DFT results

| Compound | Symmetry | Theory | Remark | Result |
|---|---|---|---|---|
| AgBr6Mn2Na | R3 | r2SCAN+U+rVV10 shifted to the HSE06 gap | - | long-wavelength limit of the optical refractive index n∞ 1.95; electronic contribution to the dielectric constant 3.80; refractive index at 589 nm 2.00; long-wavelength birefringence 0.014; optical birefringence at 589 nm 0.015; V-number 26 |
| ZrMn2C2 | P-3m1 | r2SCAN | metallic, and in good metals electrons carry most of the heat | B/G 1.79; longitudinal speed of sound 7.63 km/s; speed of sound (transverse waves) 4.32 km/s; Debye velocity 4.80 km/s; θD 645 K; lower limit of lattice thermal conductivity 1.8 W/m-K |
| BaGePt4 | C2/m | r2SCAN | - | Fermi-level DOS projected onto Ba 5d orbitals (per eV per Ba atom) 0.16; Fermi-level DOS projected onto Pt 5d orbitals (per eV per Pt atom) 0.31; Fermi-level DOS projected onto Ge 4s orbitals (per eV per Ge atom) 0.066; Fermi-level DOS projected onto Ge 4p orbitals (per eV per Ge atom) 0.21 |
| RuTcZr2 | Fm-3m | r2SCAN | - | volume-specific absorption cross-section σ_abs/V of a small sphere in H₂O (400–700 nm) 7.5 μm²/μm³; volume-specific absorption cross-section σ_abs/V of a small sphere in H₂O (700–1350 nm) 6.7 μm²/μm³ |